Within r²SCAN on r²SCAN+rVV10 geometries, a surface Ru atom (bonded to 9 Ru, and to C of the adsorbate; level with the adsorbate-free surface's top heavy atom; one of 3 alike) beside reacted Hf(MeCp)2Me(OMe) (split into C13H17HfO (on Ru) and CH3 (on Ru)) on bare Ru(0001) (coverage 0.63 per nm²) (remark: other products may be lower) is found to have a Ru Bader charge (ground state) of 0.05 e, a final-state Bader charge of Ru, including the core-hole charge of -0.23 e and a spread of the Ru 3d5/2 initial-state shifts across like atoms (highest minus lowest) of 0.06 eV.